DFT-PBEsol run on sodium copper selenide NaCuSe (P63/mmc) finished: GH = 22.71 GPa, E_Hill = 58.10 GPa, C11 = 129.5 GPa, C12 = 62.34 GPa, C13 = 16.63 GPa, C33 = 37.88 GPa
PET-OMAD-S (machine-learned potential) run on copper cadmium tin selenide (Aem2) finished: GH = 16.34 GPa, E_Hill = 44.72 GPa, highest zone-center phonon frequency of the computed cell = 222.5 cm^-1, energy per atom referenced to the I-4 atomic arrangement = 53.91 meV atom⁻¹, Hill-averaged Poisson ratio = 0.369, speed of sound (longitudinal, polycrystalline) = 3.681 km/s
PET-OMat-S (machine-learned potential) run on NiCoAl4 (P3m1) finished: GH = 51.89 GPa, E_Hill = 135.1 GPa, C11 = 174.7 GPa, C12 = 88.67 GPa, C13 = 71.10 GPa, C33 = 213.3 GPa
PET-MAD-S 1.6 (machine-learned potential) run on Sr4AuZn3 (Pmm2) finished: GH = 12.93 GPa, E_Hill = 33.85 GPa, Hill-averaged Poisson ratio = 0.309, speed of sound (longitudinal, polycrystalline) = 3.046 km/s, polycrystalline transverse sound velocity = 1.601 km/s, Debye temperature from elastic constants = 170.4 K